* diamond cubic Si [Fd-3m, no. 227], tin-nitrogen pair (Sn_Si–N_Si), N↑ − N↓ equivalent to 1 μB at q = 0 and 0 μB at q = -1: r2SCAN (remark: such barriers missed their lab check, and real ones can be far lower) classical barrier to electron trapping by the defect in charge state 0, from configuration-coordinate curves 0.02 eV, non-radiative electron-capture barrier by Marcus theory, starting from charge state 0 0.02 eV, non-radiative hole-capture barrier by Marcus theory, starting from charge state -1 0.43 eV
* cubic BAs, substitutional manganese on the boron site (Mn_B), N↑ − N↓ equivalent to 3 μB at q = +1 and 4 μB at q = 0: DD-r2SCAN (remark: may be a broken-symmetry spin state; from an extrapolated curve; such barriers missed their lab check, and real ones can be far lower) hole capture barrier E_b (classical, CCD, initial charge state q = 0) 0.00 eV
* zinc-blende SiGe [F-43m], interstitial H next to interstitial O, an ordered alloy, net spin 0 μB at charge +1 and 1 μB at charge 0, in a metastable form at charge +1: HISS (remark: one charge is never the lowest (negative U); one vibration describes it poorly; such barriers missed their lab check, and real ones can be far lower) hole capture barrier E_b (classical, CCD, initial charge state q = 0) 0.08 eV
* monoclinic HfO2 [P21/c], La on Hf's site next to Zr on Hf's site, net spin 3 μB at charge +2 and 2 μB at charge +1: HSE06 (remark: the host also self-traps holes; from an extrapolated curve; such barriers missed their lab check, and real ones can be far lower) hole capture barrier E_b (classical, CCD, initial charge state q = +1) 0.17 eV, non-radiative hole-capture barrier by Marcus theory, starting from charge state +1 0.18 eV
* beta-Si3N4 [P63/m, no. 176], vacancy-titanium pair (V_N–Ti_Si), at the N site with 3 Si neighbors (average distance 1.73 Å), spin moment 0 μB in the +3 charge state and 1 μB in the +2 charge state, with the +3 charge state in a metastable structure: DD-r2SCAN (remark: one charge is never the lowest (negative U); such barriers missed their lab check, and real ones can be far lower) hole capture barrier E_b (classical, CCD, initial charge state q = +2) 0.08 eV, non-radiative hole-capture barrier by Marcus theory, starting from charge state +2 0.04 eV
* beta-Ga2O3, substitutional antimony on the gallium site (Sb_Ga), Ga site surrounded by 6 O atoms averaging 2.00 Å away, m_tot(q = +1) = 1 μB, m_tot(q = 0) = 0 μB: HISS (remark: one charge is never the lowest (negative U); the host also self-traps holes; such barriers missed their lab check, and real ones can be far lower) hole capture barrier E_b (classical, CCD, initial charge state q = 0) 1.50 eV, non-radiative hole-capture barrier by Marcus theory, starting from charge state 0 1.24 eV
* bixbyite In2O3, vacancy-molybdenum pair (V_In–Mo_In), In sites with 6 O ligands, mean bond length 2.19 Å, and 6 O ligands, mean bond length 2.19 Å, net spin moment 0 μB when the charge is +2 and 1 μB when it is +1, metastable geometry at charge +1: HSE06 (remark: one charge is never the lowest (negative U); the host also self-traps holes; such barriers missed their lab check, and real ones can be far lower) hole capture barrier E_b (classical, CCD, initial charge state q = +1) 0.37 eV
* monoclinic ZrO2, substitutional nitrogen on the oxygen site (N_O), at the O site with 3 Zr neighbors (average distance 2.09 Å), spin moment 0 μB in the +3 charge state and 1 μB in the +2 charge state, with the +2 charge state in a metastable structure: r2SCAN (remark: one charge is never the lowest (negative U); the spin is unsure; a lower electronic state was found; one vibration describes it poorly; from an extrapolated curve; such barriers missed their lab check, and real ones can be far lower) classical barrier to electron trapping by the defect in charge state +3, from configuration-coordinate curves 0.01 eV
* wurtzite ZnO, substitutional antimony on the zinc site (Sb_Zn), spin state with total moment 0 μB for defect charge +3 and 1 μB for defect charge +2, metastable form of the defect at charge +2: HSE06 (remark: one charge is never the lowest (negative U); from an extrapolated curve; such barriers missed their lab check, and real ones can be far lower) classical barrier to electron trapping by the defect in charge state +3, from configuration-coordinate curves 0.00 eV, non-radiative electron-capture barrier by Marcus theory, starting from charge state +3 0.00 eV, non-radiative hole-capture barrier by Marcus theory, starting from charge state +2 0.28 eV
* wurtzite AlN [P63mc, no. 186], substitutional palladium on the aluminum site (Pd_Al), N↑ − N↓ equivalent to 2 μB at q = -1 and 1 μB at q = -2: DD-r2SCAN (remark: from an extrapolated curve; such barriers missed their lab check, and real ones can be far lower) classical barrier to electron trapping by the defect in charge state -1, from configuration-coordinate curves 1.69 eV
* ordered Hf0.5Zr0.5O2 [Pc, no. 7], nitrogen interstitial defect (N_i), N↑ − N↓ equivalent to 1 μB at q = -2 and 0 μB at q = -3: r2SCAN (remark: one charge is never the lowest (negative U); the same atoms are lower as another defect; the host also self-traps holes; such barriers missed their lab check, and real ones can be far lower) hole capture barrier E_b (classical, CCD, initial charge state q = -3) 0.17 eV, non-radiative hole-capture barrier by Marcus theory, starting from charge state -3 0.07 eV
* alpha-Al2O3, hydrogen-silicon pair (H_i–Si_Al), spin state with total moment 1 μB for defect charge -1 and 0 μB for defect charge -2, metastable form of the defect at charge -1: r2SCAN (remark: it has rearranged away from the named sites; such barriers missed their lab check, and real ones can be far lower) classical barrier to electron trapping by the defect in charge state -1, from configuration-coordinate curves 0.06 eV, non-radiative electron-capture barrier by Marcus theory, starting from charge state -1 0.06 eV, non-radiative hole-capture barrier by Marcus theory, starting from charge state -2 1.66 eV
* zinc-blende GaAs [F-43m, no. 216], vacancy-beryllium pair (V_Ga–Be_Ga), spin state with total moment 0 μB for defect charge 0 and 1 μB for defect charge -1, metastable form of the defect at charge -1: r2SCAN (remark: the same atoms are lower as another defect; the spin is unsure; may be a broken-symmetry spin state; from an extrapolated curve; such barriers missed their lab check, and real ones can be far lower) classical barrier to electron trapping by the defect in charge state 0, from configuration-coordinate curves 2.05 eV, non-radiative electron-capture barrier by Marcus theory, starting from charge state 0 0.71 eV, hole capture barrier E_b (classical, CCD, initial charge state q = -1) 0.01 eV, non-radiative hole-capture barrier by Marcus theory, starting from charge state -1 0.01 eV
* rutile GeO2 [P42/mnm], vacancy of O, net spin 0 μB at charge +2 and 1 μB at charge +1: HISS (remark: one charge is never the lowest (negative U); from an extrapolated curve; such barriers missed their lab check, and real ones can be far lower) classical barrier to electron trapping by the defect in charge state +2, from configuration-coordinate curves 0.00 eV, non-radiative electron-capture barrier by Marcus theory, starting from charge state +2 0.00 eV, non-radiative hole-capture barrier by Marcus theory, starting from charge state +1 0.78 eV
* hexagonal La2O3 [P-3m1], vanadium (V, which isn't a vacancy) on La's site, net spin 0 μB at charge +2 and 1 μB at charge +1: r2SCAN (remark: from an extrapolated curve; such barriers missed their lab check, and real ones can be far lower) classical barrier to electron trapping by the defect in charge state +2, from configuration-coordinate curves 0.15 eV
* cubic CaF2 [Fm-3m, no. 225], fluorine interstitial (F_i), N↑ − N↓ equivalent to 1 μB at q = 0 and 0 μB at q = -1: DD-r2SCAN (remark: from an extrapolated curve; such barriers missed their lab check, and real ones can be far lower) hole capture barrier E_b (classical, CCD, initial charge state q = -1) 0.43 eV